DFT results

reaction HCOOH* → HCO* + OH* on Ir(211) precovered with 1.6 acac per nm², 1.82 nm² cell, acac: acetylacetonate / harmonic transition-state theory on RPBE//rev-vdW-DF2 (remark: the layer has a lower arrangement that the search missed; counts from the reactant's rearranged layer; the top may be too high, as its layer is in a higher form than the reactant's; the search may have missed a lower arrangement of the layer) / log10 of the backward rate constant in s⁻¹ (300 °C, per site at unit coverages) -2.4
monoclinic zirconium(IV) oxide (#14), Mg at the Zr position, total spin moment of 1 μB in the +1 charge state and 0 μB in the 0 charge state / hybrid DFT (HSE06) (remark: the same atoms are lower as another defect; from an extrapolated curve; such barriers missed their lab check, and real ones can be far lower) / Marcus capture barrier (electron capture at charge +1) 2.25 eV
zinc-blende SiGe (F-43m), interstitial Mn, an ordered alloy, charge +2, spin 5/2, about Td symmetry, nucleus: Ge with 4 Si at 2.40 to 2.47 Å and 1 Mn at 2.83 Å, 2.83 Å from the atom with the most spin, mean of 6 alike / hybrid DFT (HSE06) (remark: the isotropic part lacks core polarization) / isotropic ⁷³Ge hyperfine coupling a -2.03 MHz / axial ⁷³Ge hyperfine coupling b (A∥ = a + 2b) -0.51 MHz
bare bixbyite In2O3(111), surface In atom (bonded to 5 O, and to Br of the adsorbate; 0.9 Å below the adsorbate-free surface's top heavy atom; one of 2 alike) beside reacted HBr (split into Br (on In) and H (on O)), coverage 0.56 per nm² / HSE06 ΔSCF on r²SCAN+rVV10 geometries (remark: its lab check passed, but had no case like this; other products may be lower) / core-level In 3d5/2 binding-energy shift (relative to the substrate's own line) 0.23 eV